DFT results

compound	symmetry	functional	result	observed
elpasolite Cs2NaLuCl6	Fm-3m	r²SCAN+rVV10	C11 51.9 GPa; C12 12.0 GPa; C44 12.4 GPa	-
RbTl2NpF8	I-4m2	r²SCAN+U	average net Bader charge per Rb atom 0.92 e; average net Bader charge per Tl atom 0.92 e; average net Bader charge per Np atom 3.06 e; average net Bader charge per F atom -0.73 e	-
lithium aluminum hydride	I41/a, #88	r²SCAN+rVV10	shear modulus of elasticity 17.4 GPa; E 42.6 GPa; Poisson's ratio σ 0.23; density ρ 1.20 g/cm^3; K 25.7 GPa; A^U 0.54	LiAlH4 (P21/c): density 917 kg/m³ (298 K)
Cr2NiRh9	P4/mmm, #123	r²SCAN	net spin moment 0.14 μB per atom	-
Li2CrTiO4	Pnma, #62	r²SCAN+U	volume per atom 9.1 Å³/atom	-
copper(II) tantalate	Imm2, #44	r²SCAN+U	net spin moment 0.00 μB per atom	-
Tm3Cu4Sn4	Immm, #71	r²SCAN	interband contribution to ε2 at 0.5 eV 34; interband contribution to ε2 at 0.75 eV 23; interband contribution to ε2 at 1 eV 18; interband contribution to ε2 at 1.25 eV 16; interband contribution to ε2 at 1.5 eV 23; interband contribution to ε2 at 2 eV 17	-
C30H26Co3O16	P-1	r²SCAN+rVV10	electron effective mass 18.00 m_e	-